{"formula": "LaAu2In3", "sg": "C2/m, monoclinic", "xc": "DFT-r2SCAN", "formation energy [eV/atom]": -0.59}
{"formula": "LaPtSi2", "sg": "Cmcm", "xc": "DFT-r2SCAN", "formation energy [eV/atom]": -1.10}
{"formula": "Rh16W7TeO48", "sg": "Fmmm, orthorhombic", "xc": "DFT-r2SCAN", "formation energy [eV/atom]": -1.47}
{"formula": "La2SbH3", "sg": "C2/m, monoclinic", "xc": "HSEsol", "formation energy [eV/atom]": -0.98}